First-principles data

Crystal & System & Method & Remark & Result \\
\hline
amorphous InGaZnO$_4$ & O atom (neighbours Ga at 1.87 Å (which has 4 O), Zn at 1.92 Å (3 O), Zn at 2.08 Å (4 O), Zn at 2.19 Å (5 O)), defect-free, quenched sample 8, 1 eV broadening, energy scale calibrated to ZnO's measured peak & LAK with a full core hole on r²SCAN geometries & not checked against measurements; a learned potential made the glass & peak cross-section of the O K-edge absorption (1st of 2 peaks) 1.15 Mb; peak cross-section of the O K-edge absorption (2nd of 2 peaks) 0.60 Mb \\
amorphous Ga$_2$O$_3$ & O atom (of a hydroxyl; neighbours Ga at 1.87 Å (which has 4 O), Ga at 1.95 Å (5 O); H at 1.002 Å; 1.0 Å from the defect) at interstitial H (charge +1; as a hydroxyl; nearest metals Ga at 2.4 Å, Ga at 2.4 Å, Ga at 2.7 Å, Ga at 2.7 Å and Ga at 2.7 Å), 1 eV broadening, energy scale calibrated to ZnO's measured peak & LAK with a full core hole on r²SCAN geometries & not checked against measurements; a learned potential made the glass & peak cross-section of the O K-edge absorption (1st of 3 peaks) 1.01 Mb; peak cross-section of the O K-edge absorption (2nd of 3 peaks) 1.37 Mb; peak cross-section of the O K-edge absorption (3rd of 3 peaks) 0.36 Mb \\